[r2SCAN meta-GGA] Pt3Ge4 [R-3m, no. 166], point defect H_i: binding energy of a single interstitial H atom = -0.66 eV, partial atomic volume of a single added H atom = 11.7 Å3, Δμ_tot of the cell upon incorporation of a single H atom = 0.00 μ_B
[r2SCAN meta-GGA] Er3Mg4 [I4/mmm, no. 139], point defect H_i (remark: in a cell of 14 atoms): binding energy of a single interstitial H atom = 0.58 eV, partial atomic volume of a single added H atom = -1.1 Å3
[r2SCAN meta-GGA] LaCuIn5 [P4/mmm, no. 123], point defect H_i: binding energy of a single interstitial H atom = -0.48 eV, partial atomic volume of a single added H atom = 3.5 Å3, Δμ_tot of the cell upon incorporation of a single H atom = 0.00 μ_B
[r2SCAN meta-GGA] SrAg2Ga [Pnma], interstitial H: binding energy of a single interstitial H atom = -0.01 eV, partial atomic volume of a single added H atom = 6.9 Å3, Δμ_tot of the cell upon incorporation of a single H atom = 0.00 μ_B
[r2SCAN meta-GGA] Sc6Ni2Ge [Immm, no. 71], point defect H_i: binding energy of a single interstitial H atom = 0.76 eV, partial atomic volume of a single added H atom = 0.8 Å3, Δμ_tot of the cell upon incorporation of a single H atom = 0.00 μ_B
[r2SCAN meta-GGA] Pd2Pt8Zn [C2/m], interstitial H: binding energy of a single interstitial H atom = -0.25 eV, partial atomic volume of a single added H atom = 4.0 Å3, Δμ_tot of the cell upon incorporation of a single H atom = 0.00 μ_B
[r2SCAN meta-GGA] BaCu10P4 [C2/m, no. 12], point defect H_i: binding energy of a single interstitial H atom = -0.11 eV, partial atomic volume of a single added H atom = 0.7 Å3, Δμ_tot of the cell upon incorporation of a single H atom = 0.00 μ_B
[r2SCAN meta-GGA] D019 Mg3Cd, point defect H_i: binding energy of a single interstitial H atom = -0.22 eV, partial atomic volume of a single added H atom = 0.0 Å3, Δμ_tot of the cell upon incorporation of a single H atom = 0.00 μ_B
[r2SCAN meta-GGA] LuBiO2 [R-3m], interstitial H: binding energy of a single interstitial H atom = -1.07 eV, partial atomic volume of a single added H atom = 10.3 Å3, Δμ_tot of the cell upon incorporation of a single H atom = 0.00 μ_B
[r2SCAN meta-GGA] 211 MAX phase Zr2AlC, point defect H_i: binding energy of a single interstitial H atom = 0.52 eV, partial atomic volume of a single added H atom = 0.6 Å3, Δμ_tot of the cell upon incorporation of a single H atom = 0.00 μ_B
[r2SCAN meta-GGA] Sc2ZnN [Cmcm, no. 63], point defect H_i: binding energy of a single interstitial H atom = 0.79 eV, partial atomic volume of a single added H atom = 1.7 Å3, Δμ_tot of the cell upon incorporation of a single H atom = 0.00 μ_B
[r2SCAN meta-GGA] Pd6B [C2/c, no. 15], point defect H_i: binding energy of a single interstitial H atom = 0.19 eV, partial atomic volume of a single added H atom = 4.0 Å3, Δμ_tot of the cell upon incorporation of a single H atom = 0.00 μ_B
[r2SCAN meta-GGA] HfTi2N2 [Immm, no. 71], point defect H_i: binding energy of a single interstitial H atom = 0.29 eV, partial atomic volume of a single added H atom = 0.4 Å3, Δμ_tot of the cell upon incorporation of a single H atom = 0.00 μ_B
[r2SCAN meta-GGA] Sc4In2O9 [P-3c1, no. 165], point defect H_i: binding energy of a single interstitial H atom = -2.37 eV, partial atomic volume of a single added H atom = 9.3 Å3, Δμ_tot of the cell upon incorporation of a single H atom = 1 μ_B
[r2SCAN meta-GGA] Mg2Cu3Zn [R-3m], interstitial H: binding energy of a single interstitial H atom = -0.24 eV, partial atomic volume of a single added H atom = 3.1 Å3, Δμ_tot of the cell upon incorporation of a single H atom = 0.00 μ_B
[BEEF-vdW] CaPdZn [Pnma, no. 62], point defect H_i: binding energy of a single interstitial H atom = -0.13 eV, partial atomic volume of a single added H atom = 3.7 Å3, Δμ_tot of the cell upon incorporation of a single H atom = 0.00 μ_B